ε-NbN (P6$_3$/mmc, hexagonal); r²SCAN; lattice constant a: 2.991 Å; lattice constant c: 11.18 Å; density: 8.199 g/cm³; mean distance to the nearest neighbour: 2.211 Å; vs experiment: a = 2.952, c = 11.25 Å (ε (NbN I), hexagonal, X-ray powder diffraction); NbN (δ, cubic, Fm-3m): density 8.3 g/cm³